{"compound": "4H-silicon carbide", "system": "H-C pair (H_i–C_Si), 4H polytype, charge +1, Cs symmetry", "method": "PBEsol at r2SCAN's lattice", "shortest defect bond length d_H-C from a single-k-point calculation in the 96-site supercell [Å]": 1.105, "interatomic distance d_C–C from the defect C, averaged over 3 adjacent C atoms (single-k-point calculation, 96-site supercell) [Å]": 1.530}
{"compound": "cubic diamond (carbon)", "system": "H-Mg pair (H_i–Mg_C), charge +1, Cs but nearly C3v symmetry", "method": "DFT (r2SCAN)", "hydrogen–carbon bond distance in the defect center [Å]": 1.015, "total spin magnetic moment [μ_B]": 2}